## monoclinic ZrO2, Ca-on-Zr substitution next to a F-on-O substitution, charge 0, spin 1/2, on the O site with 3 Zr at a mean 2.09 Å, about C1 symmetry, nucleus: O with 2 Zr at 2.06 to 2.14 Å, 1 O at 2.13 Å and 1 Ca at 2.36 Å, with the most spin
DD-PBE0 on HSE06 geometries results
remark: this charge is never the stable one
isotropic ¹⁷O hyperfine constant A_iso: -43.4 MHz
¹⁷O anisotropic hfi parameter (A∥ − a)/2: -94.9 MHz
¹⁷O quadrupole coupling constant: -10.4 MHz
site spin magnetisation (Voronoi-cell integration): 0.601 electrons

## monoclinic HfO2 (P2_1/c), Sc-on-Hf substitution next to a Si-on-Hf substitution, charge -2, spin 1/2, about C1 symmetry, nucleus: O with 3 Hf at 2.06 to 2.15 Å, 2.78 Å from the atom with the most spin
PBEsol on HSE06 geometries results
isotropic ¹⁷O hyperfine constant A_iso: -26.9 MHz
¹⁷O anisotropic hfi parameter (A∥ − a)/2: -2.52 MHz
¹⁷O quadrupole coupling constant: -0.87 MHz
site spin magnetisation (Voronoi-cell integration): 0.035 electrons

## α-Al2O3 (R-3c), Mg on Al's site next to Zn on Al's site, charge -1, spin 1/2, about C1 symmetry, nucleus: O with 3 Al at 1.83 to 1.94 Å and 1 Zn at 1.92 Å, 3.92 Å from the atom with the most spin
PBEsol on HSE06 geometries results
remark: HSE06, which gave the structure, may spread the hole too far
isotropic ¹⁷O hyperfine constant A_iso: -15.4 MHz
¹⁷O anisotropic hfi parameter (A∥ − a)/2: -16.2 MHz
¹⁷O quadrupole coupling constant: 2.76 MHz
site spin magnetisation (Voronoi-cell integration): 0.098 electrons